| crystal | space group | theory | static SHG coefficient d for parallel polarizations in the optimal direction [pm/V] | powder d_eff in the static limit [pm/V] |
|---|---|---|---|---|
| LiAlSe2 | Pna21 | r2SCAN, static, by perturbation theory | 5.58 | 3.45 |